Calculated properties

| Crystal | Symmetry | Theory | Magnetic moment per atom [μB/atom] |
|---|---|---|---|
| Sr6Y2Fe4O15 | C2 | DFT-r2SCAN | 0.00 |